NiSi [Pnma], In on Si's site by RPBE + defect scattering theory (remark: not checked against measurements) => residual resistivity in the dilute limit (averaged over directions) 3.36 μΩ cm per at.%
bare Cu(111) surface, reaction SiMe(NMe2)3 → C7H20N3Si* + H* (by C-H scission; SiMe(NMe2)3 = tris(dimethylamino)(methyl)silane), surface cell area 0.88 nm² by RPBE//r2SCAN+rVV10 (remark: not checked against measurements) => reaction energy (from the separated reactants to the adsorbed products) 1.47 eV
substitutional fluorine impurity (F_O) in low-density (4.75 g cm⁻³) amorphous InGaZnO<sub>4</sub>, ½F<sub>2</sub> and ½O<sub>2</sub> reservoirs, electron chemical potential at the CBM, O site with Ga/Zn/In bonds of 1.83/2.00/2.06 Å in the defect-free cell by DD-PBE0 (remark: a learned potential made the glass; not checked against measurements; one site in one model) => formation energy (charge +1) 0.38 eV
atomic H adsorbed on fluorinated monoclinic ZrO2(001), with 7.5 bridging F per nm², 0.93/nm² coverage by r2SCAN+rVV10 => net Bader charge on the adsorbate 0.62 e, vacuum level shift on adsorption -0.44 eV, magnitude of the adsorbate's Hirshfeld spin moment 0.00 μB
H-terminated Si(110) (one H per surface Si atom), gain peak (mostly the Si-H stretch of SiH bonded to three Si; the lower in wavenumber of 2 such) in the infrared difference spectrum (after less before, reacting groups only, field normal to the surface, 20 cm-1 line width) of the step Si-H* + SiMe3(NMe2) → Si-SiMe3* + HNMe2, 1.3 nm² surface cell by r2SCAN+rVV10 (remark: not checked against measurements; this method's intensities are noisy on Si and Ge, and weak ones by twofold or more; the product may have lower forms) => infrared intensity gained (per cell, as that of one line of the same height) 6.1 km/mol
hexagonal wurtzite Al<sub>0.67</sub>Sc<sub>0.33</sub>N with a cation-site Ti fraction of 2.08% and an anion-site C fraction of 2.08%, cell and ions relaxed to zero stress, one Al<sub>31</sub>Sc<sub>16</sub>TiCN<sub>47</sub> SQS cell, single ferroelectric domain by r2SCAN+rVV10 (remark: not checked against measurements) => elastic constant C11 312 GPa, elastic constant C12 153 GPa, elastic constant C13 135 GPa, elastic constant C33 202 GPa, elastic constant C44 105 GPa
TaCl<sub>5</sub>(ads) on clean Ru(0001), intact molecule, surface coverage 0.99 nm^-2 by rev-vdW-DF2 => shortest bond from adsorbate Ta to surface Ru 2.51 Å
missing N atom near the SiO<sub>2</sub>-on-Si<sub>3</sub>N<sub>4</sub> interface, 0.3 Å into the a-Si<sub>3</sub>N<sub>4</sub> layer from interface 2, bonded to 3 Si, E<sub>F</sub> at E<sub>V</sub>(a-Si<sub>3</sub>N<sub>4</sub>), reference: N<sub>2</sub> molecules by DFT-HSE06 (remark: one site in one model; not checked against measurements) => formation energy (charge +1) 0.70 eV, formation energy (charge 0) 4.02 eV, formation energy (charge -1) 6.08 eV